Computed values

At the r2SCAN+rVV10 level, the reaction SiH2(NEt2)2 → SiH(NEt2)2* + H* (SiH2(NEt2)2 = bis(diethylamino)silane) at a full inhibitor layer of aniline (bound by aniline → C6H6N* + ½ H2; 2.7 per nm²), less one molecule per cell, on bare W(110) (1.48 nm² cell) (remark: an unconfirmed saddle) shows a Bader charge of the reacting W atom at the transition state of 0.17 e, a Bader charge of the reacting Si atom at the transition state of 1.81 e and a Bader charge of the reacting H atom at the transition state of -0.38 e.